Computed values

| formula | symmetry | functional | remark | energy relative to the composition-weighted average of CaTe and MgTe in their Fm-3m forms [meV atom⁻¹] |
|---|---|---|---|---|
| CaMgTe2 | P4/mmm, No. 123 | HSE06 | doubtful: it includes the strain energy of another functional's geometry | 55.99 |
| CaMg3Te4 | Pm-3m | optB88-vdW | - | 33.19 |